orthorhombic ordered AgBiSe₀.₅S₁.₅ in Imm2 was studied in HSE, where its computed band gap Eg equals 0.58 eV.